DFT results

SiMe3Cl adsorbed on AlN(10-10), with one NH2 on each top Al and one H on each top N, non-dissociative adsorption, θ = 1.08 nm⁻² by r2SCAN+rVV10 (remark: not checked against measurements) => adsorption energy (negative if bound) -0.43 eV
Si2Cl6 adsorbed on Si-terminated PtSi(011) (axes b < a < c) precovered with 3.8 PF3 per nm², 1.58 nm² cell by optB88-vdW//rev-vdW-DF2 (remark: the same calculation in rev-vdW-DF2 missed its lab check on clean surfaces; the layer has a lower arrangement that the search missed) => adsorption energy (negative if bound) -0.71 eV, change in adsorption energy from the clean surface (positive if weaker) -0.04 eV
TiCpCl3 adsorbed on Al-terminated γ-TiAl(110) precovered with 3.7 CH3CH(CH2)CH3 per nm², slab cell with a surface area of 1.37 nm² by r2SCAN+rVV10//rev-vdW-DF2 (remark: the same calculation in rev-vdW-DF2 missed its lab check on clean surfaces; the surface itself rearranges; may include a further rebuilding of the surface; the slab's lower magnetic state isn't used) => adsorption energy (negative if bound) -0.54 eV
Al(CH3CH(CH2)CH3)2(iPr-amd) adsorbed on Al-terminated Ni2Al3(10-11), iPr-amd: N,N'-diisopropylacetamidinate by RPBE//rev-vdW-DF2 (remark: the same calculation in rev-vdW-DF2 missed its lab check; some starts fell apart, so it may be short-lived) => adsorption energy (negative if bound) 0.98 eV, formation energy (against Al(s), CH4(g), NH3(g) and H2(g)) 14.80 eV
N2O/TiN(111) (Ti-terminated, clean), non-dissociative adsorption, θ = 1.08 nm⁻² by r2SCAN+rVV10 (remark: this method missed its lab check; the slab's magnetism is unchecked; the slab's magnetism is probably much exaggerated; at best metastable, as a reacted form is lower in r2SCAN+rVV10) => adsorption energy (negative if bound) -4.07 eV
Sn(NMe2)4 adsorbed on bare In0.5Ga0.5As(110), coverage 0.51 per nm², intact by r2SCAN+rVV10 (remark: this method missed its lab check; partly dissociated, with a bond stretched by over 18%; the alloy is an ordered stand-in) => adsorption energy (negative if bound) -2.29 eV
Al(C2H5)3 on Al-terminated ZrAl3(110) with the ZrAl₃-type (D0₂₃) structure by r2SCAN+rVV10//rev-vdW-DF2 (remark: the same calculation in rev-vdW-DF2 missed its lab check; some starts fell apart, so it may be short-lived) => adsorption energy (negative if bound) -1.54 eV, formation energy (against Al(s), CH4(g) and H2(g)) 3.34 eV
Mo((CH3)3CN)2Cl2 adsorbed on Mo(110) precovered with 3.4 C2H5 per nm², slab cell with a surface area of 1.75 nm² by RPBE//rev-vdW-DF2 (remark: the same calculation in rev-vdW-DF2 missed its lab check on clean surfaces; it may split as it lands) => adsorption energy (negative if bound) -0.08 eV
TaCl5 on fluorinated bixbyite Y2O3(111) (3.1 bridging F/nm²), non-dissociative adsorption, θ = 0.52 nm⁻² by rev-vdW-DF2//r2SCAN+rVV10 (remark: not checked against measurements) => adsorption energy (negative if bound) -2.74 eV
Ta(NtBu)(NEt2)3 adsorbed on hydroxylated bixbyite In2O3(111), with 3.4 bridging OH per nm², non-dissociative adsorption, θ = 0.56 nm⁻² by rev-vdW-DF2//r2SCAN+rVV10 (remark: not checked against measurements) => adsorption energy (negative if bound) -1.21 eV
CH3CH(CH3)OH adsorbed on Ir(111) precovered with 7.8 CO per nm², 1.03 nm² cell by optB88-vdW//rev-vdW-DF2 (remark: the same calculation in rev-vdW-DF2 missed its lab check on clean surfaces; the layer rearranges into a higher form than its reference, and a lower one may exist) => adsorption energy (negative if bound) -0.63 eV, change in adsorption energy from the clean surface (positive if weaker) 0.29 eV
acetic acid adsorbed on Ge(110), with one H on each top Ge atom, non-dissociative adsorption, θ = 0.74 nm⁻² by r2SCAN+rVV10 (remark: not checked against measurements) => adsorption energy (negative if bound) -0.27 eV
MoO2Br adsorbed on O-precovered (11.8 nm⁻²) Si-terminated Mo3Si(110), slab cell with a surface area of 1.35 nm² by rev-vdW-DF2 (remark: this method missed its lab check on clean surfaces; the surface itself rearranges; the layer rearranges into a higher form than its reference, and a lower one may exist; the layer has a lower arrangement that the search missed) => adsorption energy (negative if bound) -3.86 eV
Hdmap adsorbed on Al/Cu-terminated θ-CuAl2(101), Hdmap: 1-dimethylamino-2-propanol by rev-vdW-DF2 (remark: this method missed its lab check) => adsorption energy (negative if bound) -1.43 eV, formation energy (against CH4(g), H2O(g), NH3(g) and H2(g)) 3.08 eV
Ti(CH3)2Cp2 adsorbed on Si-terminated C54-TiSi2(111) precovered with 8.8 Cl per nm², slab cell with a surface area of 1.82 nm² by RPBE//rev-vdW-DF2 (remark: the same calculation in rev-vdW-DF2 missed its lab check on clean surfaces; the surface itself rearranges; the layer rearranges into a lower form than its reference; may include a further rebuilding of the surface) => adsorption energy (negative if bound) 0.71 eV
SiH3(NEt2) adsorbed on Si(111), with one H on each top Si atom, non-dissociative adsorption, θ = 0.87 nm⁻² by RPBE-D3//r2SCAN+rVV10 (remark: not checked against measurements) => adsorption energy (negative if bound) -0.37 eV